First-principles data

monoclinic Sc$_3$In$_2$AlN$_6$ [Pm, no. 6], neutral nitrogen vacancy (site 2 of 6), supercell size: 48 atoms; vdW-DF3-opt1; calculated widest DOS gap near the Fermi level E$_F$ 0.608 eV; calculated highest occupied to lowest unoccupied eigenvalue gap 0.000 eV
Ta2WSi2 [P4/mbm], neutral Ta-on-W antisite, 30-atom cell, from the pure elements; PBEsol; defect formation energy -0.63 eV
tetragonal V$_4$MoAl [P4/mmm, no. 123]; r2SCAN-L (remark: doubtful: the average over energy may be far from the value at the Fermi level itself, and can even change the other way); electronic density of states near the Fermi level (within about 0.4 eV) 0.989 states/eV per atom
hexagonal Ta$_2$Fe$_3$Ga (10$\bar{1}$0) [P6$_3$/mmc, no. 194], film 8.3 angstroms in thickness; HSE06 (remark: doubtful: it includes the strain energy of another functional's geometry); surface formation energy 2.43 J/m²
rhombohedral ordered Hf$_{0.75}$Ti$_{0.25}$S$_2$ [R$\bar{3}$m, no. 166]; PBEsol; calculated electronic band gap 0.00 eV
triclinic Hg$_7$Se$_2$Te$_5$ [P1, no. 1], substitutional vanadium on the mercury site (site 5 of 7), substitution level 1/14; LDA (remark: doubtful: it includes the strain energy of another functional's geometry); substitutional energy 0.66 eV
antiferroelectric KCN (001), film 10.5 angstroms in thickness; r2SCAN; electron affinity (EA) 1.49 eV
tetragonal Sr$_2$AlBiO$_6$ [I4/m, no. 87]; r2SCAN; calculated widest DOS gap near the Fermi level E$_F$ 2.647 eV; calculated highest occupied to lowest unoccupied eigenvalue gap 1.395 eV
Ba2CdPoO6 [Fm-3m]; HSE06; calculated widest DOS gap near the Fermi level E$_F$ 1.520 eV; calculated highest occupied to lowest unoccupied eigenvalue gap 1.106 eV
monoclinic ordered Hf$_{0.5}$ZrTi$_{0.5}$S$_3$O [C2, no. 5]; HSE06 (remark: doubtful: the cell and its end members may not have kept one structure); mixing enthalpy with respect to C222 HfZr$_2$TiO$_8$ and C222 HfZr$_2$TiS$_8$ 210.1 meV atom⁻¹
monoclinic Ru$_2$AgCuNi$_2$ [Pm, no. 6]; HSEsol; magnetization M 0.94 μ_B/atom
tetragonal ZnGaAlS$_4$ [I$\bar{4}$, no. 82], substitutional boron on the zinc site, substitution level 1/5; MACE-MPA-0 (machine-learned potential); substitutional energy 2.13 eV